First-principles data

formula  symmetry  case  functional  remark  result
ordered Cd0.5Zn0.5S0.75Se0.25  Amm2, no. 38  -  PBEsol  -  shear sound speed (polycrystalline) 2.186 km s⁻¹; ΘD (elastic) 258.5 K
SrAlO3  Pm-3m, no. 221  +3% shear strain between [110] and [001]  OFR2  -  calculated bandgap 0.0 eV
barium pernitride (BaN2)  C2/c, no. 15  -  PET-MAD-S 1.6 (machine-learned potential)  -  lowest zone-center optical phonon frequency (negative if imaginary) 89.06 1/cm
ZrNi3Si2  P6/mmm, no. 191  -  HSE06  doubtful  K0 192 GPa